According to Stillinger-Weber (force field), Hg4S2SeTe (I-42m, #121) has a bulk modulus of 56 GPa.